First-principles data

formula  symmetry  method  formation energy per atom [eV/atom]
ZnYAlCa  P4mm, tetragonal  DFT (PBEsol)  -0.30